| Compound | Space group | Case | Functional | Remark | γ$_{surf}$ [J m⁻²] | experiment |
|---|---|---|---|---|---|---|
| CaFCl(11$\bar{2}$0) surface | No. 194 | 5.9 Å slab | SevenNet-0 (machine-learned potential) | - | 0.57 | - |
| ordered Hf$_{0.5}$Ti$_{0.5}$O$_{2}$(010) surface | No. 7 | 5.3 Å slab | GGA-PBEsol | - | 0.68 | - |
| BaTaS$_{3}$(10$\bar{1}$0) surface | No. 194 | 18.0 Å slab | PET-OMat-S (machine-learned potential) | - | 0.16 | - |
| ordered W$_{0.25}$Mo$_{0.75}$N(11$\bar{2}$0) surface | No. 187 | 5.7 Å slab | PET-OMat-S (machine-learned potential) | - | 1.99 | - |
| HfPdSi(010) surface | No. 62 | 3.9 Å slab | MACE-MPA-0 (machine-learned potential) | - | 1.99 | - |
| MnP-type NiGe(100) surface | - | 10.8 Å slab | r²SCAN | - | 1.97 | - |
| ScCoSn | Fmmm | (110) surface, 6.8 Å film | GGA-PBEsol | - | 1.33 | - |
| AgAl(10$\bar{1}$1) surface | No. 166 | 7.7 Å slab | LDA | doubtful: it includes the strain energy of another functional's geometry | 1.11 | - |
| rock-salt NaI(001) surface | - | 12.8 Å slab | TPSS | doubtful: it includes the strain energy of another functional's geometry | 0.07 | - |
| Ge$_{3}$C(11$\bar{2}$0) surface | No. 156 | 3.6 Å slab | PET-OMat-S (machine-learned potential) | - | 0.30 | - |
| PtAu(11$\bar{2}$0) surface | No. 187 | 12.5 Å slab | GGA-PBE | doubtful: it includes the strain energy of another functional's geometry | 1.23 | - |
| Na$_{4}$IrO$_{4}$(001) surface | No. 87 | 4.7 Å slab | GGA-PBEsol | - | 0.50 | - |
| Ag | Fm-3m | (001) surface, 6.1 Å film | SCC-DFTB (tight binding) | - | 1.25 | Ag (Fm-3m): mean surface energy = 1.14 J/m² (crystal-vapour) |
| wurtzite InSb | P63mc | (11-20) surface, 4.6 Å film | PET-OMAD-S (machine-learned potential) | - | 0.36 | - |
| PdPt$_{5}$Ge$_{3}$(010) surface | No. 38 | 5.8 Å slab | GGA-PBEsol | - | 1.64 | - |
| MnPd$_{4}$Zn(010) surface | No. 11 | 4.1 Å slab | LDA | not the ground state; doubtful: it includes the strain energy of another functional's geometry | 2.09 | - |
| WPtPd(100) surface | No. 44 | 4.1 Å slab | GGA-PBE | doubtful: it includes the strain energy of another functional's geometry | 2.34 | - |
| MoGeO$_{4}$(010) surface | No. 65 | 13.4 Å slab | GGA-PBE | not the ground state | 0.74 | - |
| ordered NiP$_{0.5}$As$_{0.5}$(11$\bar{2}$0) surface | No. 187 | 7.0 Å slab | GGA-PBEsol | - | 0.81 | - |
| Zr$_{3}$CN$_{2}$(10$\bar{1}$0) surface | No. 164 | 8.5 Å slab | optB88-vdW | doubtful: it includes the strain energy of another functional's geometry | 3.00 | - |
| CuPt-ordered In$_{0.5}$Al$_{0.5}$P(11$\bar{2}$0) surface | - | 8.0 Å slab | CHGNet 0.3.0 (machine-learned potential) | - | 0.36 | - |
| PtTe(10$\bar{1}$1) surface | No. 166 | 13.5 Å slab | PET-MAD-S 1.6 (machine-learned potential) | - | 0.80 | - |
| alpha-NiS(11$\bar{2}$0) surface | - | 6.8 Å slab | PET-OMat-S (machine-learned potential) | - | 0.26 | - |
| NiAs-type PtPb(10$\bar{1}$0) surface | - | 15.2 Å slab | GGA-PBE | - | 0.59 | - |